First-principles data

| Formula | Case | Theory | Result |
|---|---|---|---|
| first transition state in the aqueous cleavage of the Si-O bond of Si(OH)3-OAl(OH)3⁻ (a cluster model of a silicate of Al) by HF with H3O⁺ | 3 further explicit waters, etchant at 1 mol/L, its parts already together, associative path; at this point: Si-F forms | B3LYP-D4/C-PCM | Si-O distance (bond to the leaving group) 1.614 Å; magnitude of the imaginary frequency 162 cm-1; Si-F distance (forming bond) 2.135 Å; angle between the forming bond and the bond to the leaving group 86 degrees |
| the fourth transition state in the aqueous cleavage of the Si-O bond of Si(OH)2F-OSi(OH)3 (a cluster model of SiO2) by NH3 | 3 further explicit waters, etchant at 1 mol/L, associative path; at this point: Si-O breaks | B3LYP-D4/C-PCM | Si-O distance (bond to the leaving group) 2.440 Å; magnitude of the imaginary frequency 62 cm-1 |
| second transition state in the aqueous cleavage of the Si-O bond of Si(OSiH3)F2-OSiH3 (a cluster model of SiO2) by acid hydrolysis with H3O⁺ | 3 further explicit waters, etchant at 1 mol/L, associative path; at this point: H transfer | B3LYP-D4/C-PCM | Si-O distance (bond to the leaving group) 1.794 Å; magnitude of the imaginary frequency 468 cm-1 |
| the third transition state in the aqueous cleavage of the Si-O bond of Si(OSiH3)2F-OSiH3 (a cluster model of SiO2) by water (helped by H2SO4) | 3 further explicit waters, etchant at 1 mol/L, its parts already together, associative path; at this point: Si-O breaks | B3LYP-D4/C-PCM | Si-O distance (bond to the leaving group) 2.321 Å; magnitude of the imaginary frequency 127 cm-1 |
| TS2 of the aqueous Si(OH)3-OSi(OH)3 + H3PO4 + H3O⁺ reaction (Si–O cleavage, cluster model of SiO2) | 3 further explicit waters, etchant at 1 mol/L, its parts already together, associative path; at this point: Si-O breaks and 2 H transfers | B3LYP-D4/C-PCM | Si-O distance (bond to the leaving group) 1.891 Å; magnitude of the imaginary frequency 534 cm-1 |
| third intermediate in the aqueous cleavage of the Si-O bond of Si(OSiH3)F2-OSiH3 (a cluster model of SiO2) by acid hydrolysis with H3O⁺ | 3 further explicit waters, etchant at 1 mol/L, associative path; at this point: adduct | B3LYP-D4/C-PCM | Si-O distance (bond to the leaving group) 1.634 Å |
| fourth transition state in the aqueous cleavage of the Si-O bond of SiF3-OB(OH)3⁻ (a cluster model of borosilicate glass) by HF | 3 further explicit waters, etchant at 1 mol/L, associative path; at this point: H transfer | B3LYP-D4/C-PCM | Si-O distance (bond to the leaving group) 1.857 Å; magnitude of the imaginary frequency 611 cm-1 |
| first transition state in the aqueous cleavage of the Si-O bond of Si(OH)3-OSi(OH)3 (a cluster model of SiO2) by H2O2 (keeping its O-O bond) | 3 further explicit waters, etchant at 1 mol/L, associative path; at this point: Si-O forms and H transfer | B3LYP-D4/C-PCM | Si-O distance (bond to the leaving group) 1.653 Å; magnitude of the imaginary frequency 460 cm-1; Si-O distance (forming bond) 2.061 Å; angle between the forming bond and the bond to the leaving group 89 degrees |
| the intermediate in the aqueous cleavage of the Si-O bond of Si(CH3)(OH)2-OSiH3 (a cluster model of a low-k organosilicate) by NH3 | 3 further explicit waters, etchant at 1 mol/L, associative path; at this point: adduct | B3LYP-D4/C-PCM | Si-O distance (bond to the leaving group) 1.758 Å; Si-N distance (new bond) 2.038 Å; angle between the new bond and the bond to the leaving group 171 degrees |
| intermediate in the aqueous cleavage of the Si-O bond of Si(OH)3-OPO(OH)2 (a cluster model of phosphosilicate glass) by HF | 3 further explicit waters, etchant at 1 mol/L, associative path; at this point: adduct | B3LYP-D4/C-PCM | Si-O distance (bond to the leaving group) 1.790 Å; Si-F distance (new bond) 1.718 Å; angle between the new bond and the bond to the leaving group 179 degrees |
| second intermediate in the aqueous cleavage of the Si-O bond of Si(NH2)2(OH)-OSiH3 (a cluster model of silicon oxynitride) by H3PO4 | 3 further explicit waters, etchant at 1 mol/L, associative path; at this point: adduct | B3LYP-D4/C-PCM | Si-O distance (bond to the leaving group) 1.637 Å |
| the first transition state in the aqueous cleavage of the Si-O bond of Si(OH)3-OH by NH3 | 3 further explicit waters, etchant at 1 mol/L, associative path; at this point: Si-N forms | B3LYP-D4/C-PCM | Si-O distance (bond to the leaving group) 1.679 Å; magnitude of the imaginary frequency 140 cm-1; Si-N distance (forming bond) 2.493 Å; angle between the forming bond and the bond to the leaving group 175 degrees |
| third intermediate in the aqueous cleavage of the Si-O bond of Si(NH2)2(OH)-OSiH3 (a cluster model of silicon oxynitride) by HF with H3O⁺ | 3 further explicit waters, etchant at 1 mol/L, its parts already together, associative path; at this point: adduct | B3LYP-D4/C-PCM | Si-O distance (bond to the leaving group) 1.714 Å; Si-F distance (new bond) 1.701 Å; angle between the new bond and the bond to the leaving group 93 degrees |
| first transition state for Si–O bond cleavage in SiF3-OSi(OSiH3)3 (SiO2 cluster model) by H3PO4 in water | 3 further explicit waters, etchant at 1 mol/L, associative path; at this point: Si-O forms | B3LYP-D4/C-PCM | Si-O distance (bond to the leaving group) 1.603 Å; magnitude of the imaginary frequency 147 cm-1; Si-O distance (forming bond) 2.278 Å; angle between the forming bond and the bond to the leaving group 83 degrees |
| the second transition state in the aqueous cleavage of the Si-O bond of SiH(OH)2-OSiH3 (a cluster model of hydrogen silsesquioxane) by HF2⁻ | 3 further explicit waters, etchant at 1 mol/L, associative path; at this point: Si-O breaks and H transfer | B3LYP-D4/C-PCM | Si-O distance (bond to the leaving group) 1.961 Å; magnitude of the imaginary frequency 129 cm-1 |
| intermediate of the gas-phase ligand exchange Ir(acac)(CO)2 + SiH3N(CH3)2 → Ir(N(CH3)2)(CO)2 + SiH3OC(CH3)(CHC(CH3)(O)) | singlet, with both the old and the new bonds; acac: acetylacetonate | ωB97X-D3(BJ) | Si-O distance (bond that the reaction forms) 1.91 Å; Si-O Mayer bond order (bond that the reaction forms) 0.75 |
| transition state in the aqueous cleavage of the Si-O bond of Si(CH3)3-OH (a cluster model of a low-k organosilicate) by HF | 3 further explicit waters, etchant at 1 mol/L, direct path with no adduct; at this point: Si-F forms and Si-O breaks | B3LYP-D4/C-PCM | Si-O distance (bond to the leaving group) 1.810 Å; magnitude of the imaginary frequency 49 cm-1; Si-F distance (forming bond) 2.988 Å; angle between the forming bond and the bond to the leaving group 177 degrees |
| intermediate in the aqueous cleavage of the Si-O bond of Si((CH2)3NH2)(OH)2-OSiH3 (a cluster model of a low-k film or a silane's monolayer) by HF | 3 further explicit waters, etchant at 1 mol/L, associative path; at this point: adduct | B3LYP-D4/C-PCM | Si-O distance (bond to the leaving group) 1.806 Å; Si-F distance (new bond) 1.764 Å; angle between the new bond and the bond to the leaving group 174 degrees |
| second transition state in the aqueous cleavage of the Si-O bond of Si(OH)2-O in the ring Si(OH)2O(Si(OH)2O)3 (a cluster model of SiO2) by OH⁻ | 3 further explicit waters, etchant at 1 mol/L, associative path; at this point: Si-O breaks | B3LYP-D4/C-PCM | Si-O distance (bond to the leaving group) 2.275 Å; magnitude of the imaginary frequency 190 cm-1 |
| third intermediate in the aqueous cleavage of the Si-O bond of Si-OH at a corner of the cage Si4O6, whose other corners bear H (a cluster model of SiO2) by HF | 3 further explicit waters, etchant at 1 mol/L, associative path; at this point: adduct | B3LYP-D4/C-PCM | Si-O distance (bond to the leaving group) 1.905 Å; Si-F distance (new bond) 1.678 Å; angle between the new bond and the bond to the leaving group 85 degrees |
| second intermediate in the aqueous cleavage of the Si-O bond of Si(OH)2F-OSiH3 (a cluster model of SiO2) by NH2OH (by its O) | 3 further explicit waters, etchant at 1 mol/L, associative path; at this point: adduct | B3LYP-D4/C-PCM | Si-O distance (bond to the leaving group) 1.873 Å |
| the first transition state in the aqueous cleavage of the Si-O bond of SiF3-OSiH3 (a cluster model of SiO2) by water | 3 further explicit waters, in pure water, associative path; at this point: Si-O forms | B3LYP-D4/C-PCM | Si-O distance (bond to the leaving group) 1.594 Å; magnitude of the imaginary frequency 94 cm-1; Si-O distance (forming bond) 2.299 Å; angle between the forming bond and the bond to the leaving group 84 degrees |
| the third transition state in the aqueous cleavage of the Si-O bond of Si(NHSiH3)(OSiH3)(OH)-OSiH3 (a cluster model of silicon oxynitride) by H3PO4 | 3 further explicit waters, etchant at 1 mol/L, associative path; at this point: Si-O breaks | B3LYP-D4/C-PCM | Si-O distance (bond to the leaving group) 2.317 Å; magnitude of the imaginary frequency 105 cm-1 |
| the third transition state in the aqueous cleavage of the Si-O bond of Si(OH)3-OSiH3 (a cluster model of SiO2) by water | 4 further explicit waters, in pure water, associative path; at this point: Si-O breaks | B3LYP-D4/C-PCM | Si-O distance (bond to the leaving group) 2.200 Å; magnitude of the imaginary frequency 127 cm-1 |